Cu2ScGaSe4 (I-42m)
functional: PBEsol
remark: doubtful
static dielectric constant: 12.4

BrLaO2Pb (I4mm), (001) biaxial strain, ε = +1%
functional: r2SCAN
static dielectric constant: 18.9

ilmenite-type ZnSiO3 (R-3), at 5 GPa
functional: PBEsol
static dielectric constant: 12.2

La2S2Po (C2/m)
functional: r2SCAN
static dielectric constant: 15.6

strontium monoaluminate (Fd-3m)
functional: PBEsol
static dielectric constant: 11.0

Ga2SeSi (I-42d)
functional: r2SCAN+D3(BJ)
static dielectric constant: 14.0

Na2SrGeCl6 (R3), on the lattice of Ag2SrGeCl6
functional: PBEsol
static dielectric constant: 10.0

tellurium(IV) oxide (Fdd2), (001)-plane biaxial strain: +3%, cell clamped out of plane
functional: PBEsol
static dielectric constant: 22.2
experiment: unstrained TeO2 (P41212): static permittivity 23.44 (single crystal)